We ran GFN1-xTB (tight binding) on AsGa$_3$P$_2$ in C222, no. 21 and found that its ΔE vs. I$\bar{4}$m2 order is -3.612 meV/atom.
When 4H-CSi is calculated with WC, the computed energy band gap is 2.14 eV. When CSi (P63mc) is measured, the band gap is 3.26 eV (4H, below 5 K).
We ran PET-OMat-S (machine-learned potential) on CoCu$_2$Ni in P4mm, no. 99 (-1.2% biaxial strain parallel to (001)) and found that its energy relative to the unstrained structure is 2.002 meV/atom and its average in-plane normal stress (+ tensile, − compressive) is -2.448 GPa.
We ran r2SCAN on Fe$_2$MnNi$_5$Pd$_4$ in Pmm2, no. 25 (+2.4% biaxial strain parallel to (100), zero out-of-plane strain) and found that its computed energy band gap is 0.00 eV.